Computed values

| formula | system | functional | remark | change in adsorption energy from the clean surface (positive if weaker) [eV] |
|---|---|---|---|---|
| O<sub>2</sub> adsorbed on Rh(111) with an O precoverage of 6.0 nm⁻² | 1.01 nm² cell | rev-vdW-DF2 | this method missed its lab check on clean surfaces; an adsorbed state may be short-lived | 0.35 |
| Mo(N(CH3)2)4 adsorbed on Mo(110) precovered with 11.4 Si per nm² | 1.75 nm² cell | optB88-vdW//rev-vdW-DF2 | the same calculation in rev-vdW-DF2 missed its lab check on clean surfaces; includes a transfer of charge that depends on the cell, and is probably overstated; an adsorbed state may be short-lived; it binds differently on the clean surface | 2.33 |
| Ru(cyclo[CCHCHCHCH]) adsorbed on Ru(0001) precovered with 3.9 N per nm² | 1.02 nm² cell | rev-vdW-DF2 | this method missed its lab check on clean surfaces; the layer rearranges into a higher form than its reference, and a lower one may exist; the search may have missed a lower arrangement of the layer; it binds differently on the clean surface | 0.71 |